Calculated properties

compound	case	method	remark	result
a-SiCN:H with 39 at.% H (modeled as Si₃₆N₂₂C₂₈H₅₄)	reaction Si-H + NH3 → Si-NH2 + H2 of one molecule with one Si-H bond, at one 1.49 Å bond picked as typical, with the attacked Si bonded to 2 H and 2 C, and the leaving H to 1 Si, in the product	r²SCAN+rVV10	the glass is a bond-switching model	Bader charge on Si at the site of attack 2.85 e; AIM charge on the nitrogen atom from the reactant molecule -1.63 e
hydrogenated amorphous silicon carbide (SiC:H) with 42% H (modelled as Si40C44H60)	reaction Si-Si + H2O → Si-OH + H-Si of one molecule with one Si-Si bond, at one 2.41 Å bond picked as typical, with the attacked Si bonded to 3 C and 1 Si, and the leaving Si to 3 C and 1 Si at angles of 100°, 104° and 118° to the bond, with the molecule beside it, before it reacts	r²SCAN+rVV10	the glass is a bond-switching model	Bader charge on Si at the site of attack 2.09 e; Bader charge of the leaving silicon 2.03 e; AIM charge on the oxygen atom from the reactant molecule -1.27 e; atoms-in-molecules (AIM) net charge of the transferred hydrogen 0.62 e